Calculated properties

## GdGa3O6 (R3), -1.2% uniaxial strain along [0001]
r2SCAN results
largest spin moment on one atom: 6.898 μB
energy relative to the unstrained cell: 1.029 meV/atom
uniaxial stress, positive in tension: -2.584 GPa

## AgBiCl$_6$K (C2)
PBEsol results
lowest optical phonon at the zone centre (negative if imaginary): 19.90 cm⁻¹

## tetragonal perovskite O$_3$SnTi (P4mm)
r2SCAN results
volume: 13.3 Å³/atom

## Ba$_3$Cu$_2$Mg$_2$P$_4$ (P$\bar{3}$m1)
GW (G0W0@r2SCAN) results
theoretical smallest direct gap: 1.256 eV

## SSe$_2$ (C2)
r2SCAN+D3(BJ) results
remark: doubtful: it relaxed to a cell whose proportions differ from the given one's by over 8%
volume: 26.3 Å³/atom

## InO$_6$SbSr$_2$ (C2/m)
MACE-MPA-0 (machine-learned potential) results
energy of formation: -2.32 eV/atom

## Cu2CdSiS4 (Pmn21), -0.75% uniaxial strain along [010]
M05-2X results
theoretical smallest direct gap: 5.041 eV
experimental value: unstrained Cu2CdSiS4 (orthorhombic, Pmn21): band gap 2.45 eV

## CaAuLi (Imm2), at 6 GPa
HSE06 results
volume: 19.9 Å³/atom

## I$_6$InNa$_3$ (R$\bar{3}$)
PET-OMAD-S (machine-learned potential) results
elastic constant C44: 5.75 GPa
highest zone-centre vibration of the computed cell: 146.1 cm⁻¹
Poisson's ratio (Hill average): 0.340
longitudinal speed of sound in a polycrystal: 2.093 km/s
transverse speed of sound in a polycrystal: 1.030 km/s
elastic Debye temperature: 103.0 K

## LaZr2Ir2 (I4/mmm), at 2 GPa
r2SCAN results
volume: 22.5 Å³/atom

## CuIn$_2$LiTe$_4$ (I$\bar{4}$2m)
HSE06 results
volume: 31.7 Å³/atom

## CHf$_3$N$_3$V (I4mm)
LDA results
remark: not the ground state
density of states within about 0.2 eV of the Fermi level: 0.472 states/eV per atom
spin polarisation near the Fermi level: 20.44 %
largest spin moment on one atom: 0.461 μB